First-principles data

- otherwise hydrogen-covered silicon (001)-(2×1) surface with SB steps in the rebonded configuration, reaction Si3H8(g) → Si3H7* + H* (dissociative adsorption) at two neighbouring rebonded atoms at a step's foot (bare Si and bare Si), 4.73 nm² cell: rev-vdW-DF2//r²SCAN+rVV10 (remark: not checked against measurements) adsorption energy before reaction (negative if bound) -0.83 eV, overall reaction energy, from the separated reactants to the product -2.73 eV
- amorphous SiO2 with 4.1 F/nm², ligand transfer F* + SiCl2(CH3)2 → Cl* + SiFCl(CH3)2, which hands Cl to a top Si atom (originally bonded to 3 O and 1 F), 1.45 nm² cell: ωB97M-V//r²SCAN+rVV10 (remark: not checked against measurements; one patch of a glass that a learned potential made) adsorption energy before reaction (negative if bound) -0.59 eV, energy of reaction between the separated reactants and the separated products 0.09 eV, ΔE from separated reactants to adsorbed products, prior to desorption -0.21 eV, E_des of the gaseous product 0.30 eV